DFT results

Within PBE0-D3(BJ)/SMD//B3LYP-D4, the breaking of the Si-O bond in a cluster model of SiO2, Si(OSiH3)3-OSiH3, by HF with H3O⁺ participation in the aqueous phase (3 more waters included explicitly, 1 mol dm⁻³ etchant with its components already associated, proceeds associatively) (remark: this method missed its lab check) is found to have an activation free energy at 25 °C (largest rise from the reactants or any earlier minimum) of 82.4 kJ mol⁻¹ and a log10 of the pseudo-first-order Eyring rate constant per bond in s⁻¹ at 25 °C and 1 mol/L preassociated etchant of -1.6. the NH3-aided reaction of liquid water with Si(SiH3)3-Cl (a cluster model of silicon after a halogen etch) that breaks the Si-Cl bond (3 extra explicit H2O, [etchant] = 1 M, associative pathway) was studied in LC-ωPBE-D3(BJ)/SMD//B3LYP-D4 (remark: this method missed its lab check; rough, as its top isn't a saddle), where its activation free energy at 25 °C (largest rise from the reactants or any earlier minimum) equals 30.4 kJ mol⁻¹ and its log10(k_Eyring/s⁻¹) per bond at 25 °C with 1 mol/L etchant equals 7.5. the aqueous oxidation of the Si-H bond of Si(GeH3)2(OH)-H (a cluster model of SiGe) by H2O2 (3 further explicit waters, etchant at 1 mol/L, multistep oxidation) was studied in ωB97M-V/C-PCM//B3LYP-D4 (remark: this method missed its lab check), where its activation free energy at 25 °C (largest rise from the reactants or any earlier minimum) equals 116.3 kJ mol⁻¹ and its log10(k_Eyring/s⁻¹) per bond at 25 °C with 1 mol/L etchant equals -7.6. Within PBE0-D3(BJ)/SMD//B3LYP-D4, the aqueous cleavage of the Si-F bond of Si(OH)F2-F by water (3 further explicit waters, in pure water, associative path) (remark: this method missed its lab check) is found to have an activation free energy at 25 °C (largest rise from the reactants or any earlier minimum) of 32.2 kJ mol⁻¹ and a lg(k/s⁻¹) per bond from Eyring theory in pure H2O at 25 °C of 7.1. Within r2SCAN-D4/SMD//B3LYP-D4, the aqueous cleavage of the Si-Si bond of SiF-Si at a corner of a ten-atom cage cut from silicon and capped with H, as on a (111) face (a cluster model of silicon) by F⁻ (3 extra explicit H2O, [etchant] = 1 M, associative pathway) (remark: this method missed its lab check; rough, as its top isn't a saddle; B3LYP-D4 and ωB97M-V disagree, so the saddle may be misplaced) is found to have an activation free energy at 25 °C (largest rise from the reactants or any earlier minimum) of 78.5 kJ mol⁻¹ and a log10(k_Eyring/s⁻¹) per bond at 25 °C with 1 mol/L etchant of -1.0. Within LC-ωPBE-D3(BJ)/SMD//B3LYP-D4, the acid hydrolysis of the Si–Si bond in the silicon cluster model Si(SiH3)F2-SiH3 by H3O⁺ in aqueous solution (3 more waters included explicitly, 1 mol dm⁻³ etchant, proceeds directly with no adduct) (remark: this method missed its lab check; probably too high, as the hydronium must stay beside the bond) is found to have an activation free energy at 25 °C (largest rise from the reactants or any earlier minimum) of 167.6 kJ mol⁻¹ and a log10(k_Eyring/s⁻¹) per bond at 25 °C with 1 mol/L etchant of -16.6. Within PBE0-D3(BJ)/SMD//B3LYP-D4, the Si(OH)3-NH2 + H3O⁺ acid hydrolysis reaction in water (Si–N cleavage, silicon nitride cluster model) (1 further explicit water, etchant at 1 mol/L, associative path) (remark: this method missed its lab check; with so few waters the separated reactants lie too high, so the etchant seems too reactive; ωB97M-V's Si-N barriers are far below those from measured etch rates) is found to have an activation free energy at 25 °C (largest rise from the reactants or any earlier minimum) of 41.2 kJ mol⁻¹ and a log10(k_Eyring/s⁻¹) per bond at 25 °C with 1 mol/L etchant of 5.6. HF-mediated Ge–O bond scission in the GeO2 model cluster GeF3-OGe(OH)3 in water (3 extra explicit H2O, [etchant] = 1 M, associative pathway) was studied in r2SCAN-D4/SMD//B3LYP-D4 (remark: this method missed its lab check), where its activation free energy at 25 °C (largest rise from the reactants or any earlier minimum) equals 30.5 kJ mol⁻¹ and its log10(k_Eyring/s⁻¹) per bond at 25 °C with 1 mol/L etchant equals 7.5. Within PBE0-D3(BJ)/SMD//B3LYP-D4, aqueous-phase Si–O bond scission by HF in the Si model cluster SiH(SiH3)2-OH (3 extra explicit H2O, [etchant] = 1 M, associative pathway) (remark: this method missed its lab check) is found to have an activation free energy at 25 °C (largest rise from the reactants or any earlier minimum) of 58.9 kJ mol⁻¹ and a log10(k_Eyring/s⁻¹) per bond at 25 °C with 1 mol/L etchant of 2.5. Within PBE0-D3(BJ)/SMD//B3LYP-D4, In-As bond breaking by H2O, with assistance from NH3, in the water-solvated In(OH)2(H2O)-AsH2 cluster model of InAs (3 further explicit waters, etchant at 1 mol/L, an alternative to the lowest path found, hydrolysis) (remark: this method missed its lab check; the metal has fewer neighbors than in many solids, so may react far more easily than its film; the metal may hold too few waters; ωB97M-V's barriers on metals are below measured ones) is found to have an activation free energy at 25 °C (largest rise from the reactants or any earlier minimum) of 111.1 kJ mol⁻¹. Within r2SCAN-D4/SMD//B3LYP-D4, hydrolysis of the Si–Sn bond in the SiGeSn cluster model SiH3-SnH3 by H2O in aqueous solution (microsolvated by 3 additional waters, in pure water, direct adduct-free channel) (remark: this method missed its lab check) is found to have an activation free energy at 25 °C (largest rise from the reactants or any earlier minimum) of 67.0 kJ mol⁻¹ and a lg(k/s⁻¹) per bond from Eyring theory in pure H2O at 25 °C of 1.1. the aqueous cleavage of the B-O bond of B(OH)2-OSi(OH)3 (a cluster model of borosilicate glass) by HO2⁻ (keeping its O-O bond) (3 extra explicit H2O, [etchant] = 1 M, associative pathway) was studied in LC-ωPBE-D3(BJ)/SMD//B3LYP-D4 (remark: this method missed its lab check), where its activation free energy at 25 °C (largest rise from the reactants or any earlier minimum) equals 52.4 kJ mol⁻¹ and its log10(k_Eyring/s⁻¹) per bond at 25 °C with 1 mol/L etchant equals 3.6. Within ωB97M-V/SMD//B3LYP-D4, the reaction of H3PO4(aq) with the low-k SiOCH model cluster Si(CH3)(OH)2-OSiH3 that cleaves the Si–O bond (3 extra explicit H2O, [etchant] = 1 M, associative pathway) (remark: this method missed its lab check) is found to have an activation free energy at 25 °C (largest rise from the reactants or any earlier minimum) of 85.2 kJ mol⁻¹, a log10(k_Eyring/s⁻¹) per bond at 25 °C with 1 mol/L etchant of -2.1 and a log_10 of the per-bond second-order Eyring rate constant (M⁻¹ s⁻¹) at 25 °C in the dilute limit of -2.1. the aqueous cleavage of the Si-O bond of SiH-O at a corner of the cage Si4O6, whose other corners bear H (a cluster model of hydrogen silsesquioxane) by water (helped by H3PO4) (3 further explicit waters, etchant at 1 mol/L, an alternative to the lowest path found, associative path) was studied in ωB97M-V/C-PCM//B3LYP-D4 (remark: this method missed its lab check), where its activation free energy at 25 °C (largest rise from the reactants or any earlier minimum) equals 65.3 kJ mol⁻¹. Within r2SCAN-D4/SMD//B3LYP-D4, the aqueous cleavage of the Si-O bond of Si(CH3)2F-OSiH3 (a cluster model of a low-k organosilicate) by HF2⁻ (3 further explicit waters, etchant at 1 mol/L, associative path) (remark: this method missed its lab check) is found to have an activation free energy at 25 °C (largest rise from the reactants or any earlier minimum) of 57.4 kJ mol⁻¹ and a log10(k_Eyring/s⁻¹) per bond at 25 °C with 1 mol/L etchant of 2.7. Within ωB97M-V/SMD//B3LYP-D4, the In-O hydrolysis step in acidic wet etching of In2O3 (modeled by the In(OH)2(H2O)-OIn(OH)2(H2O) cluster) with aqueous H3O⁺ (3 more waters included explicitly, 1 mol dm⁻³ etchant, proceeds by hydrolysis) (remark: this method missed its lab check; the metal has fewer neighbors than in many solids, so may react far more easily than its film; the metal may hold too few waters; ωB97M-V's barriers on metals are below measured ones; forms with a further bridge, which can be much lower, were left out) is found to have an activation free energy at 25 °C (largest rise from the reactants or any earlier minimum) of 51.9 kJ mol⁻¹ and a log10(k_Eyring/s⁻¹) per bond at 25 °C with 1 mol/L etchant of 3.7.